Simulation summary

Within ωB97M-V//ωB97X-D3(BJ), the gas-phase dissociation ZnMe(NiPr2) → ZnMe + NiPr2 (remark: not checked against measurements) is found to have a bond dissociation energy at 0 K of 3.11 eV.
Within HSE06 on r²SCAN geometries, a Zn atom (neighbours O at 1.90, 1.96 and 2.06 Å; nearest metal Zn at 2.65 Å; 1.83 Å from the defect) with the most spin in its sphere at an O vacancy (charge +1; the missing O was bonded to 4 Zn; nearest metals Zn at 1.8 Å, Zn at 1.9 Å, Zn at 2.0 Å, Zn at 2.4 Å and Zn at 3.1 Å) in a-Ga-Zn-O (cation ratio Ga:Zn = 1:5) (remark: not checked against measurements; a learned potential made the glass; the isotropic part lacks core polarization; this form is never the stable one in HSE06) is found to have an isotropic ⁶⁷Zn hyperfine coupling of 295 MHz, a principal ⁶⁷Zn hyperfine value (smallest in size) of 281 MHz, a principal ⁶⁷Zn hyperfine value (middle in size) of 285 MHz and a principal ⁶⁷Zn hyperfine value (largest in size) of 318 MHz.
A substitutional tin impurity at the selenium site (Sn(Se)) in cristobalite-like germanium(IV) selenide in I-42d, No. 122 (μi = μi(pure element) for every species) was studied in rev-vdW-DF2 with HSE06 band edges (remark: not converged with the cell's size; not checked against measurements), where its formation energy with Fermi level in mid gap equals 0.57 eV and its most stable charge with Fermi level in mid gap equals 0.00 e.
Within ωB97X-D3(BJ), gaseous OsMe2⁺ (quartet, cation of: dimethylosmium) is found to have a Os-C distance (center to ligand) of 1.994 Å and a C-Os-C angle of 108 degrees.
A substitutional boron impurity at the aluminum site (B(Al)) in wurtzite aluminium nitride in P6_3mc, No. 186 (net spin moment: 1 μB for charge +1, 0 μB for charge 0) was studied in HISS + one-dimensional multiphonon theory with HSE06 coupling (remark: the carrier changes its orbital on the way; from an extrapolated curve; such values missed their lab check badly, and real capture can be far faster), where its direct multiphonon capture cross-section at 300 K (hole capture at charge 0) equals 7.4e-18 cm².
Ni:ZrO2 in the antipolar Pbca phase, 6.25 cation% Ni, with compensating V_O on 3.12% of O sites (fully relaxed, single Zr30Ni2O62 SQS) was studied in r²SCAN+rVV10 (remark: not checked against measurements), where its energy relative to the polar Pca21 phase equals -8.0 meV per formula unit.
Within r²SCAN, substitutional Cl at the Al site of the Σ5 (310)[001] symmetric tilt grain boundary in CsCl-type RhAl (site of lowest segregation energy, one solute atom per 0.84 nm²) is found to have a shortest Cl-Al distance from the solute of 2.25 Å, a shortest Cl-Rh distance from the solute of 2.34 Å and a Voronoi volume of the Cl solute of 16.4 Å³.
an isolated pair of neutral Be and Kr atoms (lowest electronic state found, spin-unrestricted) was studied in scalar-relativistic CCSD(T) (remark: unlike r2SCAN's), where its net number of unpaired spins (0.1 Å apart) equals 0.00, its net number of unpaired spins (0.4 Å apart) equals 0.00, its net number of unpaired spins (0.45 Å apart) equals 0.00, its net number of unpaired spins (0.5 Å apart) equals 0.00 and its net number of unpaired spins (0.6 Å apart) equals 0.00.
The reaction [C5H7O2]* + Hf(NEtMe)4 → NEtMe* + [C5H7O2]Hf(NEtMe)3* (Hf(NEtMe)4 = tetrakis(ethylmethylamido)hafnium) at a full inhibitor layer of acetylacetone (enol) (bound by Hacac → C5H7O2* + ½ H2; 2.7 per nm²), less one molecule per cell, on clean Cu(111) surface (simulation cell cross-section 1.48 nm²) was studied in rev-vdW-DF2//r²SCAN+rVV10 (remark: not checked against measurements; a product has no bond to the surface, and might desorb), where its reaction energy (from the separated reactants to the adsorbed products) equals -1.87 eV.
Within optB88-vdW//r²SCAN+rVV10, a full inhibitor layer of benzenethiol (bound by PhSH → C6H5* + S* + ½ H2) on clean Mo(110) surface (grafting density 2.0 molecules/nm², 1.54 nm² simulation cell) (remark: r2SCAN+rVV10 missed its lab check on layers' densities and losses; the first product reacted further; this form may be reached only by further steps) is found to have a mean reaction energy per molecule of -4.80 eV and a reaction energy of putting back the most weakly held molecule of -4.24 eV.
one niobium atom on an unsupported, defect-free monolayer of 1H-WS2 (initial adsorption site, periodic layer of 81 atoms per supercell) was studied in HSE06+rVV10 on r²SCAN+rVV10 geometries, where its highest filled level relative to the vacuum (on the atom's side) equals -4.45 eV and its lowest empty level relative to the vacuum (on the atom's side) equals -3.44 eV.
Within rev-vdW-DF2 on r²SCAN+rVV10 geometries, the reaction Si-O + H2O → Si-OH + H-O of one molecule with one Si-O bond in amorphous SiOC (9 at.% C, no H, modeled as Si42C10O64) (arithmetic mean across 3 typical bonds) (remark: the same calculation in r2SCAN+rVV10 missed its lab check on reaction energies; the glass is a bond-switching model; at some sites the attacked bond doesn't fully break) is found to have a reaction energy (from the free gas and the empty glass, negative if favourable) of 0.50 eV.
antimony-doped silicon (Fd-3m) with a substitutional dopant concentration of 7.7×10²⁰ cm⁻³ (1.56 at.%) (periodic dopants in the neutral charge state, lattice vectors of the r2SCAN-relaxed undoped host, spin-orbit effects omitted) was studied in r²SCAN (remark: not checked against measurements), where its shift of the valence band edge on doping (aligned at the host's cores) equals -0.042 eV, its spectral weight kept by the valence band edge equals 99 %, its share of the valence band edge on Sb equals 3.1 %, its shift of the conduction band edge on doping (aligned at the host's cores) equals -0.060 eV, its spectral weight kept by the conduction band edge equals 98 % and its share of the conduction band edge on Sb equals 4.8 %.
Within ωB97M-V//r²SCAN+rVV10, a full inhibitor layer of 3-hexyne (bound by hexyne + H* → C6H11*) on hydroxylated m-ZrO2(-111) with 4.5 × 10¹⁴ bridging OH/cm² (grafting density 3.0 molecules/nm², 1.33 nm² simulation cell) (remark: r2SCAN+rVV10 missed its lab check on layers' densities and losses; sensitive to the site; this layer may not form) is found to have a mean reaction energy per molecule of -1.89 eV and a reaction energy of putting back the most weakly held molecule of -2.03 eV.
Within PBEsol on r²SCAN geometries, Ti on Hf's site (2.1 Å into the amorphous HfO2 from the electrode's outer plane; nearest its centre are Ti at 0.0 Å, O at 1.9 Å and O at 2.0 Å) in a stack of HfO2/SiO2 (both amorphous) between (001)-oriented TiN electrodes with O added at an areal density of 1.7 nm⁻² (remark: atoms' shifts narrowly missed their lab check; one small model of the interface; includes a wider rearrangement of the stack) is found to have an initial-state Ti 2p binding-energy shift caused by the defect (one atom 2.9 Å from the defect's centre) of -0.04 eV, an initial-state Ti 2p binding-energy shift caused by the defect (mean over 2 atoms 3.0 Å from the defect's centre) of -0.05 eV, an initial-state Ti 2p binding-energy shift caused by the defect (one atom 3.1 Å from the defect's centre) of -0.09 eV, an initial-state Hf 4f binding-energy shift caused by the defect (one atom 3.2 Å from the defect's centre, the lower in value of 2 sorts there) of -0.28 eV, an initial-state Hf 4f binding-energy shift caused by the defect (one atom 3.2 Å from the defect's centre, the higher in value of 2 sorts there) of 0.06 eV and an initial-state Hf 4f binding-energy shift caused by the defect (one atom 3.3 Å from the defect's centre) of -0.07 eV.
One H2 molecule in Ta2O5 with an amorphous structure was studied in rev-vdW-DF2 on r²SCAN+rVV10 geometries (remark: not checked against measurements; a learned potential made the glass; in some cells a lower path may be missing, or the top is approximate, as no saddle converged), where its barrier to permeation (highest point of the easiest path through the glass, relative to the free gas, median over 5 cells) equals 1.22 eV and its barrier to diffusion (highest point of the easiest path through the glass, relative to the lowest site, median over 5 cells) equals 1.28 eV.
Intact adsorbed Zr(NMe2)4 on adsorbate-free (111) surface of CoSi2 with Si/Co/Si as its top three atomic layers (coverage 0.91 × 10¹⁴ cm⁻²) was studied in r²SCAN on r²SCAN+rVV10 geometries, where its work function with the adsorbate equals 3.30 eV.
Within r²SCAN with a full core hole, an O atom (neighbours Ga at 1.87 Å (which has 4 O), In at 2.17 Å (5 O), In at 2.17 Å (5 O); 2.91 Å from the defect) at an O vacancy (charge +2; the missing O was bonded to 1 In, 1 Ga and 2 Zn; nearest metals Zn at 2.3 Å, In at 2.7 Å, Zn at 2.7 Å, Ga at 2.9 Å and Ga at 3.3 Å) in a-InGaZnO (In:Ga:Zn = 3:1:2) (1 eV broadening, energies calibrated against the measured ZnO peak) (remark: not checked against measurements; a learned potential made the glass) is found to have a peak cross-section of the O K-edge absorption (1st of 2 peaks) of 1.02 Mb and a peak cross-section of the O K-edge absorption (2nd of 2 peaks) of 0.92 Mb.
a single Mo adatom on W(100) was studied in r²SCAN+rVV10 (remark: this method missed its lab check on barriers; the slab's magnetism may be an artefact), where its hopping diffusion barrier in the easiest direction equals 1.840 eV, its hopping diffusion barrier in the second easiest direction equals 2.343 eV and its barrier for exchange with a surface atom equals 2.359 eV.
A hydrogen–phosphorus defect pair (H(i)–P(Si)) in Si2N2O (disilicon dinitride oxide) in Cmc2_1, No. 36 (charge 0, atom: P with 1 H at 1.42 Å, 1 O at 1.61 Å and 3 N at 1.69 to 1.89 Å, part of the defect) was studied in r²SCAN ΔSCF (remark: such values missed their lab check, which had only other elements), where its core-level P 2p binding-energy shift (relative to P on Si's site at charge +1) equals -1.81 eV, its initial-state part of the P 2p shift (relative to P on Si's site at charge +1) equals -1.62 eV and its final-state (screening) part of the P 2p shift (relative to P on Si's site at charge +1) equals -0.19 eV.
Ru in P63/mmc (under a constant hydrostatic pressure of 8 GPa, in tension along [0001], other stresses relaxed, stress and strain counted from the hydrostatic state) was studied in r²SCAN (remark: past the first instability in r2SCAN), where its distance between the Ru-Ru neighbours that the load stretches most (at 10% tensile strain) equals 2.781 Å, its distance between the Ru-Ru neighbours that the load stretches most (at 12.5% tensile strain) equals 2.823 Å, its distance between the Ru-Ru neighbours that the load stretches most (at 15% tensile strain) equals 2.864 Å, its distance between the Ru-Ru neighbours that the load stretches most (at 17.5% tensile strain) equals 2.906 Å, its distance between the Ru-Ru neighbours that the load stretches most (at 20% tensile strain) equals 2.948 Å and its distance between the Ru-Ru neighbours that the load stretches most (at 22.5% tensile strain) equals 2.990 Å.
the H-loss channel forming SiBr3⁻ in DEA to gaseous SiHBr3 was studied in ωB97M-V//ωB97X-D3(BJ) (remark: not checked against measurements), where its thermochemical threshold energy at 0 K equals 0.55 eV.
Within optB88-vdW//rev-vdW-DF2, the reaction SiHI2* → SiI2* + H* on Si-terminated C54-TiSi2(111) (remark: not checked against measurements) is found to have a reaction energy (each species adsorbed separately) of -0.06 eV.
Within r²SCAN+rVV10, HfCl4 adsorbed on a full inhibitor layer of bis(dimethylamino)dimethylsilane (bound by SiMe2(NMe2)2 + H* → SiC4H12N* + C2H7N; 0.7 per nm²) on SiOCH model surface of methylated a-SiO2 (2.8 Si-CH3/nm², 1.4 OH/nm²) (simulation cell cross-section 1.45 nm²) (remark: one patch of a glass that a learned potential made; the slab may have a lower form) is found to have a shortest distance from the molecule's Hf to the surface's H of 3.30 Å, a height of the precursor's Hf above the undisturbed layer's top heavy atom of -0.8 Å and a net Bader charge of the adsorbed molecule of 0.01 e.
dissociation of adsorbed SiH2Cl2 into adsorbed SiH2Cl and an adsorbed Cl atom on Si-terminated IrSi(011) (axes b < a < c) was studied in RPBE//rev-vdW-DF2 (remark: no saddle was found on the path; further bonds break past the saddle; the reactant is unbound in this method, so this means little; the top lies below the separated reactants or products), where its energy of the proposed path's top above the adsorbed reactant equals -0.01 eV.
A C atom (in C3H9Si; bonded to 3 H and Si; one of 3 alike) of the adsorbed product of the step O-H* + SiMe3(NMe2) → O-SiMe3* + HNMe2 on hydroxylated MgO(111), with 13.1 bridging OH per nm² (coverage 1.09 per nm²) was studied in r²SCAN+rVV10 (remark: the product may have lower forms), where its bond length C-H equals 1.09 Å, its bond length C-Si equals 1.89 Å and its height above the adsorbate-free surface's top heavy atom equals 2.7 Å.
Within r²SCAN, a nitrogen–gallium defect pair (N(O)–Ga(Al)) in alpha-aluminum(III) oxide in R-3c, No. 167 (q = -1) (remark: such values missed their lab check) is found to have an initial-state O 1s binding-energy shift from the perfect crystal (one atom 3.1 Å from the defect's centre) of -0.49 eV, an initial-state O 1s binding-energy shift from the perfect crystal (one atom 3.3 Å from the defect's centre) of -0.70 eV and an initial-state O 1s binding-energy shift from the perfect crystal (one atom 3.4 Å from the defect's centre) of -0.61 eV.
tetragonal (P42/nmc) ZrO2:Sm with Sm at a cation-site fraction of 12.5% and compensating V_O at an O-site fraction of 3.12% (fully relaxed, single Zr28Sm4O62 SQS) was studied in r²SCAN+rVV10 (remark: not checked against measurements), where its shortest edge of the pseudocubic cell equals 5.148 Å, its middle edge of the pseudocubic cell equals 5.149 Å and its longest edge of the pseudocubic cell equals 5.177 Å.
the gas-phase reaction TaCl4(OSiH3) → TaCl4 + OSiH3 was studied in r²SCAN-D4//PBE0-D3(BJ) (remark: not checked against measurements), where its bond dissociation enthalpy at 298 K equals 440.2 kJ/mol.
(001)-oriented polar orthorhombic Hf0.5Zr0.5O2 (space group Pca2_1) between short-circuited (110)-oriented tungsten electrodes (8 cation layers thick, ordered alloy, bcc W strained to match the film, abrupt interfaces, single domain, polarization referenced to cubic fluorite) was studied in r²SCAN+rVV10 (remark: not checked against measurements), where its out-of-plane electric field in the film (negative if it opposes the polarization) equals 1.5 MV/cm.
A Zn atom (neighbours O at 1.93, 2.10 and 2.13 Å; H at 1.62 Å; nearest metal Zn at 2.87 Å; 1.62 Å from the defect) at an O vacancy holding two H (charge +2; as one H on metal and a hydroxyl; the missing O was bonded to 3 Zn; nearest metals Zn at 1.8 Å, Zn at 2.2 Å, Zn at 2.5 Å, Zn at 3.2 Å and In at 3.7 Å) in amorphous InGaZnO4 quenched at 270 K/ps was studied in HSE06 on r²SCAN geometries (remark: such values missed their lab check; a learned potential made the glass; the sign means little, as η is near 1), where its quadrupole coupling C_Q of ⁶⁷Zn equals -29.3 MHz and its field-gradient asymmetry η equals 0.89.
Within vdW-DF2, EtOH adsorbed on bare TiN(111), ending in Ti (intact molecule, surface coverage 1.08 nm^-2) (remark: the same calculation in r2SCAN+rVV10 missed its lab check; at best metastable, as a reacted form is lower in r2SCAN+rVV10) is found to have an adsorption energy (negative if bound) of -0.93 eV.